Relaxed structures from a DFT study of an O vacancy near the interface of HfO2 on GaAs(110)

They can include metastable forms and reference structures, such as a clean host or a free molecule. Learned potentials proposed many of the starting structures, and made any amorphous part.

A periodic cell (As48Ga48H4Hf39O77, charge -1, net moment 1 μB), relaxed in r2SCAN:
216
Lattice="11.3358 0 0 0 12.0234 0 -0.0142 0.5917 27.5038" pbc="T T T"
Ga 8.185 2.283 0.045
As 1.215 0.1 0.335
As 6.862 4.373 0.253
Ga 2.79 2.044 0.44
As 1.284 4.038 0.402
Ga 8.685 10.371 0.464
Ga 8.49 6.149 0.596
Ga 2.632 10.151 0.602
As 1.262 8.071 0.723
As 7.324 8.312 0.665
Ga 2.599 6.018 0.779
Ga 5.818 0.182 2.194
As 9.776 2.171 2.185
Ga 11.305 0.219 2.422
As 4.259 2.111 2.422
Ga 5.632 4.163 2.394
As 4.285 10.229 2.393
Ga 11.286 4.071 2.455
As 4.279 6.19 2.503
Ga 5.671 8.22 2.514
As 9.913 6.12 2.559
As 9.922 10.232 2.562
Ga 11.22 8.18 2.702
Ga 8.477 2.141 4.295
As 1.391 0.189 4.443
As 7.037 0.151 4.354
As 1.416 4.131 4.439
As 7.03 4.126 4.424
Ga 2.828 10.212 4.417
Ga 2.878 2.142 4.455
Ga 8.434 6.126 4.512
Ga 2.813 6.163 4.494
As 7.059 8.167 4.52
Ga 8.452 10.197 4.513
As 1.419 8.183 4.573
As 9.879 2.147 6.337
Ga 5.636 0.142 6.375
Ga 11.312 4.142 6.446
As 4.201 10.172 6.449
Ga 11.308 0.153 6.468
As 4.217 2.139 6.495
Ga 5.631 4.14 6.458
As 4.218 6.148 6.504
As 9.879 6.144 6.493
Ga 5.621 8.166 6.504
As 9.886 10.167 6.509
Ga 11.294 8.158 6.554
Ga 8.457 2.141 8.343
As 7.044 12.145 8.372
Ga 2.778 2.133 8.496
As 1.377 4.147 8.471
As 7.036 4.139 8.469
Ga 8.46 6.143 8.507
Ga 2.793 6.151 8.517
As 7.035 8.155 8.51
Ga 2.759 10.15 8.456
Ga 8.48 10.148 8.533
As 1.349 12.16 8.512
As 1.362 8.135 8.553
As 9.893 2.151 10.33
Ga 5.546 12.111 10.317
As 4.168 2.122 10.506
Ga 5.575 4.137 10.47
Ga 11.32 4.15 10.496
As 4.185 6.139 10.54
As 9.87 6.135 10.518
Ga 5.593 8.169 10.507
As 4.109 10.134 10.478
Ga 11.326 8.111 10.614
As 9.909 10.111 10.552
Ga 11.28 12.153 10.564
Ga 8.279 2.143 12.134
As 7.143 12.042 12.146
As 6.98 4.17 12.477
Ga 8.393 6.181 12.487
As 6.974 8.168 12.519
Ga 2.627 10.127 12.499
Ga 2.83 2.094 12.604
As 1.374 4.109 12.562
Ga 2.816 6.147 12.617
Ga 8.561 10.059 12.624
As 1.302 12.193 12.646
As 1.326 8.069 12.685
Ga 5.601 12.054 13.917
As 9.68 1.983 14.086
Ga 10.893 4.067 14.241
As 4.06 10.198 14.409
Ga 5.572 4.148 14.516
As 9.732 6.171 14.546
Ga 5.527 8.22 14.523
As 4.283 2.026 14.573
As 10.046 9.908 14.625
Ga 11.09 12.077 14.661
As 4.126 6.143 14.751
Ga 0.416 7.775 15.07
H 8.661 2.133 15.189
O 6.428 11.623 15.575
H 6.474 8.339 15.752
O 0.288 3.731 16.033
O 6.751 4.312 16.133
Hf 1.408 5.309 16.445
O 0.135 0.73 16.46
Hf 4.372 11.865 16.595
Hf 8.235 5.718 16.774
O 9.009 3.908 17.239
O 8.625 8.049 17.192
O 3.054 4.553 17.29
Hf 10.173 9.237 17.282
Hf 7.272 11.775 17.33
O 5.86 1.302 17.372
O 3.099 1.117 17.464
O 8.54 1.432 17.511
Hf 10.532 2.484 17.478
O 2.743 10.706 17.487
Hf 7.034 2.899 17.633
O 6.514 6.528 17.631
O 9.027 10.824 17.713
Hf 4.676 5.799 17.826
O 5.403 10.631 17.838
O 3.635 7.436 18.011
O 0.482 5.625 18.05
Hf 1.274 12.182 18.058
O 1.167 2.453 18.228
O 5.193 3.738 18.346
Hf 3.292 2.852 18.437
Hf 3.78 9.359 18.584
O 8.812 6.068 18.697
O 0.061 10.46 18.664
O 10.803 0.989 19.034
Hf 7.596 7.804 18.995
O 10.679 7.982 18.959
O 7.289 11.855 19.427
O 5.656 8.498 19.536
O 7.324 3.224 19.643
O 10.508 3.568 19.593
Hf 10.638 5.99 19.589
Hf 9.363 11.697 19.633
O 4.96 5.557 19.928
O 2.172 9.122 19.908
O 1.989 0.732 19.968
O 2.333 3.854 19.956
O 8.1 9.5 19.961
O 4.395 2.114 20.118
Hf 0.199 9.154 20.347
O 4.119 10.531 20.283
Hf 0.781 2.471 20.392
Hf 6.315 10.46 20.544
Hf 5.566 3.639 20.708
O 7.365 6.94 20.814
Hf 8.889 3.452 20.911
O 9.015 1.288 20.956
O 0.742 6.496 20.985
O 10.296 10.688 21.124
Hf 3.553 0.565 21.236
O 9.504 5.356 21.183
Hf 5.361 7.072 21.224
Hf 2.36 5.263 21.49
O 3.377 7.189 21.498
O 5.501 12.078 21.563
O 10.085 8.066 21.657
Hf 3.118 9.258 21.816
O 0.214 1.359 22.048
O 0.992 3.767 22.047
O 7.277 4.408 22.017
O 5.303 9.027 21.999
O 4.162 4.311 22.109
O 1.152 8.977 22.268
O 7.609 10.904 22.298
O 2.911 1.895 22.567
O 6.006 2.372 22.608
Hf 8.247 6.318 22.55
Hf 9.249 9.64 22.692
O 3.092 11.131 22.664
O 9.384 3.051 22.842
Hf 9.732 0.935 22.856
Hf 0.238 7.285 23.046
O 5.938 6.6 23.12
O 1.823 5.937 23.326
O 7.798 8.33 23.337
Hf 6.326 12.317 23.336
O 10.039 6.078 23.599
Hf 1.026 2.465 23.698
Hf 4.279 3.09 23.813
O 10.069 11.184 23.807
Hf 7.589 3.228 23.891
O 7.964 1.196 24.004
Hf 5.886 8.744 23.963
O 3.574 8.898 24.004
O 10.285 8.633 24.156
O 4.663 1.03 24.428
O 7.847 5.345 24.424
O 5.634 10.688 24.368
O 10.794 1.487 24.582
Hf 3.507 11.455 24.62
O 4.045 5.125 24.659
O 1.784 12.47 24.731
O 2.511 3.265 24.789
O 0.242 4.248 24.842
O 5.938 3.578 24.945
Hf 5.852 5.722 25.117
O 0.912 7.3 25.146
Hf 2.086 5.29 25.229
Hf 9.855 5.081 25.345
O 0.968 9.894 25.358
Hf 0.01 11.708 25.401
O 5.725 7.64 25.565
Hf 2.567 8.579 25.688
O 8.829 3.398 25.763
Hf 10.731 8.594 26.059
O 3.126 6.78 26.418
O 3.434 10.348 26.364
O 9.737 6.785 26.539
O 10.005 10.443 26.592
H 3.839 2.583 26.805
H 6.387 8.878 26.991
As 7.017 0.702 27.491

A periodic cell (As48Ga48H4Hf39O77, charge +2), relaxed in r2SCAN:
216
Lattice="11.3358 0 0 0 12.0234 0 -0.0142 0.5917 27.5038" pbc="T T T"
Ga 8.214 2.284 0.105
As 1.237 0.119 0.317
As 6.902 4.38 0.299
Ga 2.811 2.063 0.433
As 1.296 4.054 0.422
Ga 8.681 10.393 0.477
Ga 8.497 6.183 0.631
Ga 2.643 10.165 0.592
As 1.273 8.094 0.713
As 7.331 8.334 0.669
Ga 2.601 6.041 0.799
Ga 5.826 0.189 2.183
As 9.804 2.174 2.198
Ga 11.333 0.225 2.409
As 4.277 2.118 2.414
Ga 5.641 4.168 2.41
As 4.302 10.238 2.377
Ga 11.293 4.085 2.462
As 4.303 6.201 2.497
Ga 5.685 8.233 2.512
As 9.935 6.135 2.571
As 9.939 10.25 2.559
Ga 11.227 8.199 2.683
As 7.056 0.156 4.342
Ga 8.493 2.14 4.292
As 1.417 0.191 4.431
Ga 2.896 2.143 4.439
As 1.444 4.134 4.425
As 7.056 4.127 4.424
Ga 2.85 10.221 4.391
Ga 8.448 6.131 4.505
Ga 2.833 6.166 4.469
As 1.451 8.19 4.528
As 7.084 8.175 4.516
Ga 8.467 10.206 4.501
As 9.913 2.144 6.327
Ga 5.658 0.144 6.352
Ga 0.003 0.153 6.446
Ga 0.006 4.137 6.415
Ga 5.652 4.132 6.435
As 4.233 10.175 6.423
As 4.242 2.135 6.48
As 4.252 6.144 6.473
As 9.915 6.141 6.473
Ga 5.642 8.167 6.487
Ga 11.316 8.158 6.474
As 9.92 10.168 6.49
Ga 8.49 2.135 8.315
As 7.088 12.142 8.349
As 1.415 4.129 8.442
As 7.072 4.127 8.441
As 1.424 8.133 8.441
Ga 2.808 10.16 8.418
Ga 2.823 2.12 8.477
Ga 2.829 6.13 8.459
Ga 8.479 6.132 8.455
As 7.07 8.146 8.499
Ga 8.498 10.143 8.486
As 1.383 12.155 8.504
As 9.9 2.14 10.331
Ga 5.632 12.106 10.297
Ga 0.009 4.116 10.431
Ga 5.642 4.125 10.435
Ga -0.004 8.095 10.399
As 4.196 10.133 10.435
As 4.243 2.103 10.486
As 4.245 6.121 10.475
As 9.904 6.112 10.47
Ga 5.651 8.145 10.496
As 9.942 10.1 10.527
Ga 11.302 12.161 10.53
Ga 8.33 2.165 12.169
As 7.174 12.06 12.208
As 1.524 8.061 12.348
Ga 8.43 6.137 12.417
Ga 2.74 10.198 12.421
As 1.449 4.054 12.454
As 6.988 4.159 12.502
Ga 2.918 6.022 12.528
Ga 8.482 10.013 12.495
Ga 2.928 2.066 12.574
As 6.967 8.093 12.597
As 1.352 12.195 12.601
Ga 11.184 8.129 13.994
Ga 5.617 12.025 13.971
As 9.769 2.035 14.113
Ga 11.14 4.02 14.234
As 4.04 10.177 14.413
As 9.913 6.133 14.533
As 4.29 1.996 14.595
Ga 5.612 4.098 14.586
Ga 5.427 8.165 14.591
Ga 11.236 12.171 14.643
As 4.024 6.06 14.714
As 9.999 10.046 14.751
H 8.846 2.178 15.3
O 6.432 11.611 15.628
H 6.342 8.282 15.841
O 0.481 3.796 16.045
O 6.986 4.18 15.96
O 0.158 0.766 16.467
Hf 1.525 5.41 16.516
Hf 4.325 11.845 16.62
Hf 8.299 5.676 16.754
O 9.093 3.894 17.249
O 8.55 7.973 17.196
O 5.822 1.286 17.438
Hf 10.006 9.245 17.413
Hf 7.161 11.758 17.435
O 3.113 1.127 17.514
Hf 10.605 2.521 17.48
O 6.484 6.302 17.488
O 2.692 10.706 17.469
Hf 6.987 2.919 17.64
O 2.909 4.731 17.62
O 8.515 1.388 17.655
O 3.301 7.45 17.653
O 5.343 10.56 17.835
O 8.909 10.763 17.823
O 5.124 3.809 17.921
O 0.29 5.885 17.857
Hf 4.621 5.957 18.094
Hf 1.295 12.202 18.087
O 1.204 2.496 18.245
Hf 3.364 2.883 18.476
Hf 3.668 9.251 18.508
O 8.745 6.013 18.715
O 0.026 10.514 18.653
O 10.83 1.085 19.047
Hf 7.374 7.598 18.981
O 10.594 8.042 19.015
O 5.274 7.785 19.289
O 7.249 11.876 19.534
O 10.529 3.664 19.618
Hf 10.602 6 19.595
Hf 9.335 11.893 19.609
O 7.215 3.309 19.668
O 2.124 9.11 19.865
O 7.669 9.322 19.853
O 1.963 0.709 19.998
O 4.885 5.27 20.032
O 4.44 2.119 20.108
O 2.348 3.77 20.059
O 4.191 10.377 20.254
Hf 0.761 2.482 20.42
Hf 0.141 9.231 20.373
Hf 6.269 10.52 20.666
O 7.245 6.847 20.849
Hf 8.853 3.525 20.918
O 8.987 1.379 20.951
Hf 5.593 3.494 21.018
O 0.698 6.42 20.991
O 10.113 10.714 21.057
O 9.439 5.425 21.192
Hf 3.49 0.601 21.304
Hf 5.258 6.833 21.326
O 3.29 7.122 21.465
Hf 2.304 5.204 21.557
O 10.074 8.128 21.662
O 5.415 12.113 21.673
Hf 3.127 9.206 21.767
O 5.31 8.862 21.91
O 0.198 1.339 22.063
O 0.917 3.756 22.095
O 7.269 4.387 22.117
O 1.135 8.976 22.227
O 4.152 4.325 22.272
O 7.541 10.895 22.347
O 2.91 1.919 22.61
Hf 8.196 6.331 22.613
O 3.047 11.092 22.621
O 5.968 2.353 22.723
Hf 9.211 9.643 22.739
O 9.368 3.07 22.839
Hf 9.711 0.956 22.863
Hf 0.22 7.298 23.062
O 5.906 6.538 23.218
O 7.763 8.318 23.342
O 1.802 5.939 23.371
Hf 6.287 12.305 23.443
O 10.014 6.1 23.611
Hf 0.971 2.477 23.742
O 10.057 11.197 23.788
Hf 5.817 8.693 23.95
O 7.956 1.186 24.034
Hf 4.251 3.083 23.994
Hf 7.641 3.227 24.013
O 3.552 8.839 23.952
O 10.27 8.646 24.171
O 5.558 10.642 24.345
O 4.615 1.003 24.512
O 7.844 5.37 24.497
O 10.737 1.498 24.597
Hf 3.428 11.438 24.605
O 1.739 12.499 24.698
O 2.444 3.266 24.844
O 4.034 5.081 24.818
O 0.204 4.266 24.869
O 5.961 3.569 25.021
Hf 5.846 5.714 25.237
O 0.887 7.317 25.155
Hf 2.049 5.3 25.287
O 0.967 9.922 25.333
Hf 9.845 5.128 25.386
Hf 11.319 11.715 25.408
O 5.702 7.654 25.592
Hf 2.555 8.575 25.674
O 8.845 3.409 25.789
Hf 10.729 8.617 26.084
O 3.424 10.343 26.335
O 3.106 6.806 26.432
O 9.741 6.826 26.57
O 10.004 10.468 26.594
H 3.867 2.627 26.794
H 6.399 8.891 26.992
As 7.028 0.722 27.486

A periodic cell (As48Ga48H4Hf39O77), relaxed in r2SCAN:
216
Lattice="11.3358 0 0 0 12.0234 0 -0.0142 0.5917 27.5038" pbc="T T T"
Ga 8.183 2.314 0.044
As 6.864 4.405 0.231
As 1.262 0.135 0.361
Ga 2.836 2.073 0.443
As 1.333 4.056 0.421
Ga 8.686 10.401 0.505
Ga 8.498 6.161 0.623
Ga 2.668 10.182 0.609
As 7.341 8.324 0.663
Ga 2.631 6.043 0.794
As 1.316 8.102 0.755
Ga 5.851 0.186 2.196
As 9.809 2.173 2.177
Ga 0.002 0.225 2.43
As 4.304 2.112 2.42
Ga 11.321 4.069 2.45
Ga 5.671 4.162 2.38
As 4.331 10.23 2.391
As 4.325 6.187 2.502
Ga 5.705 8.217 2.513
As 9.951 6.118 2.561
As 9.952 10.239 2.576
Ga 11.244 8.185 2.697
Ga 8.525 2.121 4.283
As 7.085 0.134 4.35
As 1.442 0.166 4.439
Ga 2.921 2.122 4.439
As 1.461 4.108 4.431
As 7.084 4.103 4.401
Ga 2.874 10.191 4.401
Ga 2.856 6.137 4.473
Ga 8.48 6.103 4.503
As 7.109 8.145 4.515
As 1.469 8.16 4.545
Ga 8.489 10.178 4.506
As 9.942 2.103 6.323
Ga 0.038 4.097 6.436
Ga 5.692 4.091 6.42
As 4.262 10.13 6.429
Ga 5.687 12.128 6.359
As 4.274 2.097 6.47
As 4.281 6.095 6.472
As 9.939 6.097 6.474
Ga 0.015 8.109 6.503
Ga 5.672 8.118 6.491
As 9.95 10.12 6.474
Ga 0.028 12.132 6.452
Ga 8.529 2.077 8.318
As 7.105 4.068 8.427
Ga 2.826 10.087 8.421
As 7.116 12.085 8.353
Ga 2.847 2.059 8.459
As 1.446 4.074 8.465
Ga 2.87 6.073 8.471
Ga 8.528 6.069 8.475
As 1.452 8.057 8.468
As 7.103 8.085 8.499
Ga 8.532 10.084 8.459
As 1.418 12.095 8.494
As 9.953 2.062 10.324
Ga 5.647 12.014 10.304
Ga 5.646 4.037 10.405
As 10.037 10.007 10.413
As 4.192 10.059 10.445
As 4.254 2.015 10.457
Ga 0.06 4.051 10.488
As 4.277 6.046 10.49
As 9.942 6.041 10.483
Ga 0.093 7.996 10.491
Ga 5.664 8.092 10.49
Ga 0.019 12.08 10.536
Ga 8.33 2.04 12.118
As 7.255 11.9 12.15
As 7.005 4.047 12.422
Ga 8.466 6.019 12.441
Ga 2.933 1.941 12.536
As 1.479 3.976 12.548
Ga 2.914 6.015 12.542
As 1.458 7.968 12.511
As 7.094 8.071 12.531
Ga 8.759 9.945 12.453
Ga 2.737 10.063 12.452
As 1.354 12.089 12.648
Ga 5.84 11.792 14.031
As 9.716 1.898 14.085
Ga 10.99 3.936 14.213
Ga 5.413 8.05 14.378
As 4.102 10.112 14.445
As 4.431 1.813 14.475
Ga 5.668 3.983 14.504
As 9.766 5.998 14.483
As 10.29 9.797 14.482
As 4.159 5.969 14.706
Ga 11.153 12.075 14.716
Ga 0.423 7.655 14.774
H 8.77 2.089 15.246
O 7.071 11.092 15.477
H 6.381 8.345 15.671
Hf 8.094 9.336 15.826
O 6.934 4.009 15.93
O 0.248 3.751 16.063
O 0.05 0.726 16.52
Hf 1.264 5.408 16.471
Hf 4.048 11.978 16.558
Hf 8.195 5.638 16.796
O 8.457 7.703 16.838
O 5.74 1.217 17.087
O 6.38 6.23 17.307
O 8.922 3.793 17.401
O 2.865 4.715 17.387
O 2.926 1.224 17.493
O 8.425 1.263 17.524
Hf 10.479 2.489 17.514
O 2.527 10.781 17.508
Hf 7.07 11.761 17.45
Hf 6.939 2.845 17.598
O 5.169 10.726 17.642
O 8.25 10.052 17.66
Hf 4.614 5.805 17.895
O 5.065 3.688 17.999
O 0.297 5.822 18
O 3.711 7.559 18.078
Hf 1.092 12.206 18.215
O 1.061 2.555 18.293
Hf 3.192 2.952 18.473
Hf 3.696 9.478 18.58
O 8.724 6.09 18.703
Hf 8.154 8.147 18.985
O 11.135 10.735 18.999
O 10.663 1.141 19.1
O 10.232 8.051 19.276
O 5.891 8.698 19.483
O 7.216 11.829 19.458
O 7.191 3.231 19.642
O 10.473 3.698 19.696
Hf 10.55 6.034 19.663
Hf 9.329 11.74 19.82
O 5.079 5.519 19.918
O 2.023 9.24 19.895
O 1.93 0.846 20.015
O 2.285 3.981 19.991
O 4.361 2.208 20.099
O 8.303 9.736 20.308
O 4.1 10.561 20.27
Hf 0.044 9.283 20.419
Hf 0.733 2.608 20.467
Hf 6.336 10.476 20.711
O 7.495 7.184 20.779
Hf 8.801 3.507 20.91
Hf 5.556 3.646 20.911
O 8.91 1.317 21.017
O 0.682 6.567 21.013
Hf 5.482 7.217 21.017
O 9.424 5.414 21.23
Hf 3.515 0.642 21.26
O 3.439 7.258 21.35
O 10.273 10.936 21.426
Hf 2.345 5.393 21.526
O 5.458 12.134 21.611
O 10.042 8.181 21.832
Hf 3.056 9.287 21.784
O 7.236 4.472 22.034
O 5.269 9.089 21.987
O 0.166 1.465 22.087
O 0.995 3.865 22.115
O 4.087 4.348 22.163
O 1.112 9.05 22.29
O 7.519 10.973 22.465
O 2.885 1.944 22.6
O 5.952 2.429 22.637
Hf 8.212 6.444 22.556
O 3.055 11.175 22.645
O 9.339 3.09 22.823
Hf 9.184 9.729 22.834
Hf 9.715 0.951 22.907
O 5.94 6.678 23.004
Hf 0.2 7.39 23.122
O 1.834 6.076 23.353
O 7.747 8.405 23.445
Hf 6.268 12.386 23.411
O 10.002 6.16 23.621
Hf 0.978 2.539 23.743
Hf 4.221 3.141 23.882
Hf 7.6 3.291 23.936
O 7.923 1.266 24.038
Hf 5.808 8.796 23.951
O 3.508 8.918 23.97
O 9.96 11.26 23.995
O 10.254 8.709 24.274
O 7.821 5.419 24.43
O 5.537 10.736 24.386
O 4.599 1.087 24.482
O 10.756 1.557 24.624
Hf 3.439 11.502 24.613
O 4.014 5.176 24.665
O 1.735 12.541 24.737
O 2.463 3.326 24.848
O 5.917 3.639 24.948
O 0.211 4.339 24.861
Hf 5.831 5.786 25.055
Hf 2.061 5.364 25.249
O 0.887 7.357 25.203
Hf 9.822 5.167 25.353
O 0.964 9.963 25.401
O 5.639 7.679 25.542
Hf -0.012 11.773 25.471
Hf 2.561 8.625 25.694
O 8.81 3.457 25.752
Hf 10.738 8.651 26.154
O 3.113 6.826 26.429
O 3.433 10.386 26.359
O 9.745 6.825 26.587
O 10.038 10.496 26.697
H 3.88 2.614 26.803
H 6.41 8.871 26.983
As 7.033 0.722 27.495

A periodic cell (As48Ga48H4Hf39O77, charge -1, net moment 1 μB), relaxed in r2SCAN:
216
Lattice="11.3358 0 0 0 12.0234 0 -0.0142 0.5917 27.5038" pbc="T T T"
As 7.034 0.126 0.008
Ga 8.171 2.309 0.057
As 6.851 4.402 0.255
As 1.261 0.117 0.365
As 1.309 4.054 0.416
Ga 2.817 2.067 0.459
Ga 8.7 10.385 0.464
Ga 8.497 6.169 0.601
Ga 2.678 10.162 0.594
As 1.304 8.083 0.737
As 7.329 8.329 0.664
Ga 2.63 6.027 0.785
Ga 5.834 0.199 2.216
As 9.784 2.188 2.189
Ga 11.318 0.234 2.432
As 4.277 2.132 2.443
Ga 5.642 4.189 2.408
As 4.301 10.246 2.411
Ga 11.294 4.09 2.457
As 4.291 6.213 2.525
Ga 5.688 8.24 2.524
As 9.922 6.14 2.566
As 9.932 10.247 2.571
Ga 11.238 8.198 2.703
Ga 8.485 2.163 4.3
As 7.046 0.172 4.378
As 7.038 4.148 4.439
As 1.416 4.154 4.45
Ga 2.827 10.233 4.426
As 1.39 0.21 4.463
Ga 2.878 2.164 4.468
Ga 8.443 6.149 4.521
Ga 2.812 6.187 4.504
As 7.068 8.189 4.536
Ga 8.462 10.218 4.528
As 1.415 8.206 4.592
As 9.874 2.173 6.348
Ga 5.633 0.165 6.393
Ga 11.304 0.179 6.487
As 4.213 2.161 6.513
Ga 5.625 4.164 6.467
Ga 11.31 4.167 6.455
As 4.213 6.175 6.517
As 9.874 6.168 6.511
Ga 5.619 8.192 6.514
As 4.196 10.195 6.464
As 9.88 10.194 6.539
Ga 11.286 8.185 6.572
Ga 8.438 2.169 8.344
As 7.027 12.172 8.402
Ga 2.771 2.158 8.516
As 1.372 4.173 8.482
As 7.01 4.165 8.491
Ga 2.783 6.181 8.525
Ga 8.44 6.165 8.517
As 7.021 8.183 8.531
Ga 2.753 10.177 8.473
As 1.341 12.185 8.534
As 1.35 8.165 8.576
Ga 8.464 10.177 8.562
As 9.88 2.175 10.322
Ga 5.529 12.148 10.352
As 4.14 2.149 10.543
Ga 5.542 4.173 10.496
Ga 11.309 4.17 10.501
As 9.85 6.149 10.528
Ga 5.576 8.205 10.528
As 4.085 10.168 10.509
As 4.157 6.187 10.557
Ga 11.293 8.129 10.626
As 9.891 10.138 10.597
Ga 11.263 12.181 10.58
Ga 8.28 2.184 12.131
As 7.115 12.093 12.188
As 6.966 4.197 12.489
Ga 8.378 6.21 12.497
As 6.955 8.193 12.544
Ga 2.582 10.148 12.523
As 1.374 4.146 12.558
Ga 2.782 6.187 12.627
Ga 2.81 2.11 12.66
As 1.255 8.112 12.721
Ga 8.513 10.107 12.651
As 1.25 12.211 12.684
Ga 5.545 12.036 13.944
As 9.7 2.154 14.067
Ga 10.931 4.189 14.255
As 4.011 10.191 14.424
Ga 5.553 4.122 14.521
Ga 5.484 8.223 14.537
As 4.255 2.016 14.637
As 9.726 6.259 14.56
As 4.101 6.125 14.739
Ga 11.017 12.204 14.678
As 9.422 10.453 14.911
H 8.642 2.339 15.118
Ga 0.392 7.789 15.11
O 6.313 11.451 15.611
H 6.415 8.345 15.78
O 0.343 3.777 16.039
O 6.753 4.289 16.143
O 0.197 0.74 16.467
Hf 1.494 5.324 16.486
Hf 4.469 11.773 16.693
Hf 8.248 5.697 16.772
Hf 7.571 11.79 17.104
O 9.048 3.91 17.235
O 8.625 8.073 17.21
O 6.012 1.221 17.294
O 8.663 1.448 17.323
O 3.102 4.465 17.281
Hf 10.244 9.197 17.288
O 2.779 10.614 17.446
Hf 10.602 2.481 17.472
O 3.181 1.024 17.564
Hf 7.073 2.866 17.623
O 6.519 6.505 17.601
Hf 4.707 5.718 17.829
O 3.508 7.275 17.883
O 9.162 10.768 17.903
O 5.403 10.561 18.042
O 0.551 5.62 18.083
Hf 1.3 12.107 18.07
O 1.193 2.396 18.25
O 5.222 3.654 18.336
Hf 3.293 2.797 18.471
Hf 3.64 9.173 18.541
O 0.276 10.308 18.571
O 8.803 6.054 18.689
O 10.792 0.913 19.037
Hf 7.561 7.786 18.966
O 10.627 7.932 18.956
O 7.316 11.928 19.238
O 5.521 8.367 19.426
O 7.366 3.198 19.633
O 10.526 3.549 19.601
Hf 10.63 5.933 19.581
Hf 9.291 11.737 19.758
O 4.973 5.515 19.893
O 2.18 8.88 19.899
O 1.975 0.681 20.003
O 2.332 3.802 19.98
O 7.875 9.518 19.98
O 4.421 2.063 20.126
Hf 6.092 10.504 20.073
O 3.925 10.507 20.225
Hf 0.217 9.057 20.324
Hf 0.77 2.406 20.436
Hf 5.599 3.595 20.704
O 7.357 6.931 20.783
Hf 8.901 3.46 20.95
O 9.028 1.35 20.987
O 0.731 6.489 20.968
O 10.334 10.58 21.036
Hf 3.566 0.519 21.232
O 9.513 5.366 21.192
Hf 5.348 7.045 21.197
Hf 2.34 5.234 21.487
O 3.38 7.13 21.531
O 5.571 11.939 21.459
O 10.068 8.036 21.679
Hf 3.125 9.226 21.81
O 5.291 9.021 21.887
O 7.28 4.429 22.014
O 0.145 1.346 22.095
O 0.967 3.745 22.055
O 4.172 4.297 22.076
O 1.151 8.962 22.258
O 2.894 1.87 22.536
O 6.022 2.349 22.53
Hf 8.26 6.378 22.532
O 8.072 11.316 22.458
Hf 9.344 9.688 22.721
O 3.127 11.107 22.673
O 9.378 3.062 22.885
Hf 9.627 0.898 22.955
O 5.97 6.634 23.099
Hf 0.243 7.274 23.054
Hf 6.398 12.343 23.24
O 1.791 5.905 23.317
O 7.802 8.449 23.26
O 10.039 6.082 23.603
Hf 0.984 2.454 23.711
Hf 4.263 3.09 23.775
O 10.306 11.171 23.799
Hf 7.595 3.287 23.918
Hf 5.876 8.76 23.875
O 3.599 8.871 23.972
O 7.917 1.289 24.137
O 10.306 8.623 24.183
O 5.689 10.715 24.248
O 4.709 1.054 24.375
O 7.84 5.406 24.427
O 4.031 5.163 24.611
Hf 3.562 11.49 24.604
O 10.778 1.486 24.654
O 1.83 12.491 24.737
O 2.511 3.274 24.757
O 5.906 3.616 24.903
O 0.236 4.253 24.871
Hf 5.83 5.766 25.098
O 0.953 7.298 25.149
Hf 2.089 5.295 25.227
Hf 9.858 5.113 25.356
O 1.019 9.883 25.392
Hf 0.08 11.725 25.43
O 5.742 7.694 25.516
Hf 2.619 8.583 25.68
O 8.808 3.456 25.784
Hf 10.776 8.612 26.082
O 3.491 10.363 26.343
O 3.165 6.782 26.427
O 9.763 6.806 26.56
O 10.034 10.455 26.603
H 3.85 2.618 26.808
H 6.395 8.879 26.985
